Mn₃CoFe₃ (Cm), -1% (100) biaxial strain / MACE-MPA-0 (machine-learned potential) / average volume per atom 11 Å³ per atom
HfTi4N5 (I4/m) / MACE-MPA-0 (machine-learned potential) / average volume per atom 10 Å³ per atom
AlIn₂As₃ (P3m1) / MACE-MPA-0 (machine-learned potential) / average volume per atom 27 Å³ per atom
Co₆TiLiC₂ (P4/mmm) / MACE-MPA-0 (machine-learned potential) / average volume per atom 10 Å³ per atom
WTaC₂ (Pmm2) / r²SCAN / average volume per atom 11 Å³ per atom
TlCsAs₂F₁₂ (P-1), -1.2% (001) biaxial strain / PBE / average volume per atom 18 Å³ per atom
AlBNSb (P-6m2) / LDA / average volume per atom 19 Å³ per atom
H₂TeO₃ (P1) / r2SCAN+D3(BJ) / average volume per atom 11 Å³ per atom